First-principles data

reaction [CH3][N]1[SiH]2[N]([CH3])[C]12[CH3]* → cyclo[C(CH3)N(CH3)SiHN(CH3)]* on Co(0001) / RPBE//rev-vdW-DF2 (remark: it probably has a faster way to split; an earlier saddle may be higher; further bonds break past the saddle) / reaction barrier measured from the adsorbed reactant: 1.56 eV / ETS relative to the gas-phase reactant: -0.72 eV